1. Ga2GeSiO7 (Cm): r²SCAN (remark: doubtful) harmonic mean of the directional hole effective masses 2.056 m_e